Simulation summary

Calculations on TS2 of the aqueous GeCl2(OH)-OGeH3 + HF + H3O⁺ reaction (Ge–O cleavage, cluster model of GeO2) (3 further explicit waters, etchant at 1 mol/L, its parts already together, associative path; at this point: H transfer) with B3LYP-D4/C-PCM yield a d(Ge–O) for the bond to the leaving group of 1.819 Å and an absolute value of the imaginary frequency of 547 cm⁻¹.

With B3LYP-D4/C-PCM, we obtain for the third intermediate in the aqueous cleavage of the Ge-O bond of Ge(OH)F2-OGe(OH)3 (a cluster model of GeO2) by acid hydrolysis with H3O⁺ (3 further explicit waters, etchant at 1 mol/L, associative path; at this point: adduct) a d(Ge–O) for the bond to the leaving group of 1.950 Å.

Calculations on the second transition state in the aqueous cleavage of the Ge-O bond of Ge(OH)3-OGe(OH)3 (a cluster model of GeO2) by H2PO4⁻ (3 further explicit waters, etchant at 1 mol/L, associative path; at this point: H transfer) with B3LYP-D4/C-PCM yield a d(Ge–O) for the bond to the leaving group of 2.001 Å and an absolute value of the imaginary frequency of 640 cm⁻¹.

Calculations on the first intermediate in the aqueous cleavage of the Ge-O bond of Ge(OH)3-OGe(OH)3 (a cluster model of GeO2) by acetic acid (3 further explicit waters, etchant at 1 mol/L, associative path; at this point: adduct) with B3LYP-D4/C-PCM yield a d(Ge–O) for the bond to the leaving group of 1.796 Å.

With B3LYP-D4/C-PCM, we obtain for the second intermediate in the aqueous cleavage of the Ge-O bond of Ge(OH)2F-OSiH3 (a cluster model of SiGe's oxide) by HF2⁻ (3 further explicit waters, etchant at 1 mol/L, associative path; at this point: adduct) a d(Ge–O) for the bond to the leaving group of 1.919 Å.

Calculations on gaseous Ge(OH)3⁻ (singlet, anion of: trihydroxogermanium) with ωB97X-D3(BJ) yield a Ge(center)–O(ligand) distance of 1.888 Å and an O-Ge-O bond angle of 94 degrees.

Calculations on intermediate 1 in the scission of the Ge-O bond of GeO2 (cluster model GeF3-OGe(OH)3) by HCl in an aqueous medium (3 further explicit waters, etchant at 1 mol/L, its parts already together, associative path; at this point: adduct) with B3LYP-D4/C-PCM yield a d(Ge–O) for the bond to the leaving group of 1.765 Å.

Calculations on water-solvated GeH2(GeH3)-OH (unreacted, with the bond to be attacked shown as a dash) with B3LYP-D4/C-PCM yield a d(Ge–O) for the bond to the leaving group of 1.837 Å.

With B3LYP-D4/C-PCM, we obtain for water-solvated Ge(GeH3)3-OH (unreacted, with the bond to be attacked shown as a dash) a d(Ge–O) for the bond to the leaving group of 1.853 Å.

Calculations on the first intermediate in the aqueous cleavage of the Ge-O bond of Ge(OH)3-OSiH3 (a cluster model of SiGe's oxide) by acid hydrolysis with H3O⁺ (3 further explicit waters, etchant at 1 mol/L, associative path; at this point: adduct) with B3LYP-D4/C-PCM yield a d(Ge–O) for the bond to the leaving group of 1.820 Å.

With B3LYP-D4/C-PCM, we obtain for the first transition state in the aqueous cleavage of the Ge-O bond of Ge(OH)3-OSiH3 (a cluster model of SiGe's oxide) by two HF (3 further explicit waters, etchant at 1 mol/L, its parts already together, associative path; at this point: Ge-F forms and H transfer) a d(Ge–O) for the bond to the leaving group of 1.792 Å, an absolute value of the imaginary frequency of 116 cm⁻¹, an incipient Ge–F bond length of 2.440 Å and a bond angle between the attacking and departing groups of 176 degrees.

Calculations on gaseous Ge(O)Me (name: methyloxogermanium) with ωB97X-D3(BJ) yield a Ge–O interatomic distance of 1.647 Å, a Ge–C interatomic distance of 2.000 Å and an angle C-Ge-O of 115 degrees.

Calculations on gaseous Ge(OH) (name: hydroxogermanium) with ωB97X-D3(BJ) yield a Ge–O interatomic distance of 1.786 Å.

With B3LYP-D4/C-PCM, we obtain for the first intermediate in the cleavage of the Ge–O bond of the GeO2 cluster model Ge(OH)2F-OGe(OH)3 by HF2⁻ in water (3 further explicit waters, etchant at 1 mol/L, associative path; at this point: adduct) a d(Ge–O) for the bond to the leaving group of 1.808 Å.

Calculations on the TS2 structure on the Ge–O cleavage pathway of GeCl2(OH)-OGeH3 (a molecular model of GeO2) reacting with HF in water (3 further explicit waters, etchant at 1 mol/L, associative path; at this point: H transfer) with B3LYP-D4/C-PCM yield a d(Ge–O) for the bond to the leaving group of 1.840 Å and an absolute value of the imaginary frequency of 284 cm⁻¹.

Calculations on the second transition state in the aqueous cleavage of the Ge-O bond of Ge(OH)3-OSiH3 (a cluster model of SiGe's oxide) by HO2⁻ (keeping its O-O bond) (3 further explicit waters, etchant at 1 mol/L, associative path; at this point: Ge-O breaks) with B3LYP-D4/C-PCM yield a d(Ge–O) for the bond to the leaving group of 2.597 Å and an absolute value of the imaginary frequency of 82 cm⁻¹.

With B3LYP-D4/C-PCM, we obtain for the fifth intermediate in the aqueous cleavage of the Ge-O bond of Ge(OH)2F-OSiH3 (a cluster model of SiGe's oxide) by HF with H3O⁺ (3 further explicit waters, etchant at 1 mol/L, its parts already together, associative path; at this point: adduct) a d(Ge–O) for the bond to the leaving group of 1.954 Å.

With B3LYP-D4/C-PCM, we obtain for the third transition state in the aqueous cleavage of the Ge-O bond of Ge(OH)3-OH by HF with H3O⁺ (3 further explicit waters, etchant at 1 mol/L, its parts already together, associative path; at this point: Ge-O breaks) a d(Ge–O) for the bond to the leaving group of 2.838 Å and an absolute value of the imaginary frequency of 102 cm⁻¹.

Calculations on the third transition state in the aqueous cleavage of the Ge-O bond of Ge(OH)3-OSi(OH)3 (a cluster model of SiGe's oxide) by H3PO4 (3 further explicit waters, etchant at 1 mol/L, associative path; at this point: Ge-O breaks) with B3LYP-D4/C-PCM yield a d(Ge–O) for the bond to the leaving group of 2.437 Å and an absolute value of the imaginary frequency of 75 cm⁻¹.

Calculations on the fourth transition state in the aqueous cleavage of the Ge-O bond of Ge(OGeH3)(OH)2-OGeH3 (a cluster model of GeO2) by water (3 further explicit waters, in pure water, associative path; at this point: Ge-O breaks) with B3LYP-D4/C-PCM yield a d(Ge–O) for the bond to the leaving group of 2.408 Å and an absolute value of the imaginary frequency of 80 cm⁻¹.

Calculations on the third transition state in the aqueous cleavage of the Ge-O bond of Ge(OH)3-OSiH3 (a cluster model of SiGe's oxide) by H2SO4 (3 further explicit waters, etchant at 1 mol/L, its parts already together, associative path; at this point: H transfer) with B3LYP-D4/C-PCM yield a d(Ge–O) for the bond to the leaving group of 1.995 Å and an absolute value of the imaginary frequency of 469 cm⁻¹.

With ωB97X-D3(BJ), we obtain for gaseous Ge(OMe)⁻ (triplet, anion of: methoxogermanium) a Ge–O interatomic distance of 1.887 Å.

Calculations on the first transition state in the aqueous cleavage of the Ge-O bond of GeH2(GeH3)-OH (a cluster model of germanium) by HCl (3 further explicit waters, etchant at 1 mol/L, its parts already together, associative path; at this point: Ge-Cl forms and 2 H transfers) with B3LYP-D4/C-PCM yield a d(Ge–O) for the bond to the leaving group of 1.892 Å, an absolute value of the imaginary frequency of 541 cm⁻¹, an incipient Ge–Cl bond length of 3.132 Å and a bond angle between the attacking and departing groups of 169 degrees.

Calculations on the TS2 structure on the Ge–O cleavage pathway of Ge(OGeH3)(OH)2-OGeH3 (a molecular model of GeO2) reacting with HCl in water (3 further explicit waters, etchant at 1 mol/L, its parts already together, associative path; at this point: Ge-O breaks) with B3LYP-D4/C-PCM yield a d(Ge–O) for the bond to the leaving group of 2.504 Å and an absolute value of the imaginary frequency of 76 cm⁻¹.

With B3LYP-D4/C-PCM, we obtain for the Ge(OH)F2-OGe(OH)3 cluster model of GeO2 at the second transition state of Ge–O cleavage by F⁻(aq) (3 further explicit waters, etchant at 1 mol/L, associative path; at this point: Ge-O forms) a d(Ge–O) for the bond to the leaving group of 1.814 Å, an absolute value of the imaginary frequency of 77 cm⁻¹, an incipient Ge–O bond length of 2.874 Å and a bond angle between the attacking and departing groups of 74 degrees.

With B3LYP-D4/C-PCM, we obtain for the second transition state in the aqueous cleavage of the Ge-O bond of GeF3-OSiH3 (a cluster model of SiGe's oxide) by F⁻ (3 further explicit waters, etchant at 1 mol/L, associative path; at this point: Ge-F forms and 3 H transfers) a d(Ge–O) for the bond to the leaving group of 1.794 Å, an absolute value of the imaginary frequency of 49 cm⁻¹, an incipient Ge–F bond length of 2.647 Å and a bond angle between the attacking and departing groups of 175 degrees.

With B3LYP-D4/C-PCM, we obtain for the fourth intermediate in the aqueous cleavage of the Ge-O bond of Ge(OH)2F-OSiH3 (a cluster model of SiGe's oxide) by HF with H3O⁺ (3 further explicit waters, etchant at 1 mol/L, its parts already together, associative path; at this point: adduct) a d(Ge–O) for the bond to the leaving group of 1.938 Å.

Calculations on the second transition state in the aqueous cleavage of the Ge-O bond of GeH3-OH by HF with H3O⁺ (3 further explicit waters, etchant at 1 mol/L, its parts already together, associative path; at this point: Ge-O breaks) with B3LYP-D4/C-PCM yield a d(Ge–O) for the bond to the leaving group of 3.377 Å and an absolute value of the imaginary frequency of 44 cm⁻¹.

Calculations on the first transition state in the aqueous cleavage of the Ge-O bond of Ge(GeH3)3-OH (a cluster model of germanium) by HF2⁻ (3 further explicit waters, etchant at 1 mol/L, associative path; at this point: Ge-F forms and 2 H transfers) with B3LYP-D4/C-PCM yield a d(Ge–O) for the bond to the leaving group of 2.090 Å, an absolute value of the imaginary frequency of 969 cm⁻¹, an incipient Ge–F bond length of 2.150 Å and a bond angle between the attacking and departing groups of 178 degrees.

With B3LYP-D4/C-PCM, we obtain for the first transition state in the aqueous cleavage of the Ge-O bond of Ge(OH)3-OGe(OH)3 (a cluster model of GeO2) by HF2⁻ with NH4⁺ (3 further explicit waters, etchant at 1 mol/L, its parts already together, associative path; at this point: Ge-F forms) a d(Ge–O) for the bond to the leaving group of 1.766 Å, an absolute value of the imaginary frequency of 117 cm⁻¹, an incipient Ge–F bond length of 2.402 Å and a bond angle between the attacking and departing groups of 82 degrees.

Calculations on the second transition state in the aqueous cleavage of the Ge-O bond of Ge(OH)3-OSiH3 (a cluster model of SiGe's oxide) by HF2⁻ (3 further explicit waters, etchant at 1 mol/L, associative path; at this point: Ge-O breaks and H transfer) with B3LYP-D4/C-PCM yield a d(Ge–O) for the bond to the leaving group of 2.766 Å and an absolute value of the imaginary frequency of 56 cm⁻¹.

With B3LYP-D4/C-PCM, we obtain for intermediate 1 in the scission of the Ge-O bond of GeO2 (cluster model Ge(OH)3-OGe(OH)3) by HCl in an aqueous medium (3 further explicit waters, etchant at 1 mol/L, its parts already together, associative path; at this point: adduct) a d(Ge–O) for the bond to the leaving group of 1.872 Å, an internuclear separation R(Ge–Cl) of the new bond of 2.447 Å and an angle subtended at the central atom by the added group and the leaving group of 179 degrees.